Calculated properties

compound; case; method; result
gaseous Mg(CF3)Cl⁺; doublet, cation of: chloro(trifluoromethyl)magnesium; ωB97X-D3(BJ); "magnesium–carbon distance 2.743 Å; magnesium–chlorine distance 2.112 Å; θ(C–Mg–Cl) 178 degrees"
gaseous MgCpBr; -; PBE0-D3(BJ); "interatomic distance between the central magnesium atom and the carbon atom of the ligand 2.293 Å; interatomic distance between the central magnesium atom and the bromine atom of the ligand 2.336 Å; partial charge on the central Mg from IAO population analysis 1.65 e; central-atom Mg charge from Bader charge analysis 1.68 e"
gaseous MgEt(OH)⁺; doublet, cation of: ethyl(hydroxo)magnesium; ωB97X-D3(BJ); "Mg–C interatomic distance (central atom to ligand) 2.274 Å; magnesium–oxygen distance 1.722 Å; θ(C–Mg–O) 168 degrees"
gaseous MgCp(NEtMe); -; PBE0-D3(BJ); "interatomic distance between the central magnesium atom and the carbon atom of the ligand 2.312 Å; interatomic distance between the central magnesium atom and the nitrogen atom of the ligand 1.904 Å; partial charge on the central Mg from IAO population analysis 1.68 e; central-atom Mg charge from Bader charge analysis 1.69 e"